DFT results

PBE run on tetragonal Zn2MgWO6 (space group No. 87) finished: E_form = -1.74 eV/atom
SevenNet-0 (machine-learned potential) run on monoclinic Ti4VCrC4 (space group No. 12) finished: bulk modulus K = 115 GPa